Formula; Space group; Case; Functional; Change in net spin moment caused by a single vacancy [Bohr magnetons]
MgIn2Te4; I-4; neutral Te vacancy; r²SCAN+rVV10; 0.00